rev-vdW-DF2 predicts that an Al5 P4 Sb1(100) slab (I4̄) (t_film = 13.3 Å) has an ionisation energy of 5.08 eV.
HISS gives a sheet of Hf2TiSe6 an ionisation energy of 6.28 eV.
mBEEF predicts that a La4 S1 Se5(100) slab (Immm) (t_film = 8.6 Å) has an ionisation energy of 5.46 eV.
r2SCAN meta-GGA predicts that an Ag1 C2 K1(110) slab (P4/mmm) (t_film = 14.9 Å) has an ionisation energy of 5.30 eV.
HISS+SOC predicts that a wolframite-type gallium orthotantalate(010) slab (t_film = 11.2 Å) has an ionisation energy of 9.41 eV.
r2SCAN meta-GGA predicts that the (100) surface of BaCuSF (P4/nmm) (16.1 Å film) has an ionisation energy of 3.20 eV.
GGA-PBEsol gives a zinc metatitanate(110) slab (Cmc2₁) (t_film = 11.8 Å) an ionisation energy of 7.09 eV.
HISS predicts that a Ge1 Na1 P1(112̄0) slab (P6₃mc) (t_film = 9.0 Å) has an ionisation energy of 4.17 eV.
vdW-DF3-opt2 gives an As2 Ca1 Sr1 Zn1(100) slab (Cmc2₁) (t_film = 8.5 Å) an ionisation energy of 4.01 eV.
r²SCAN+SOC gives an As1 Cs1 Zn1(010) slab (C2/m) (t_film = 10.4 Å) an ionisation energy of 3.40 eV.
GGA-PBEsol predicts that a calcium metatantalate(010) slab (C2/m) (t_film = 7.6 Å) has an ionisation energy of 6.54 eV.
HSE06 hybrid DFT gives an Al1 Fr1 Po2(001) slab (C2/c) (t_film = 12.3 Å) an ionisation energy of 5.07 eV.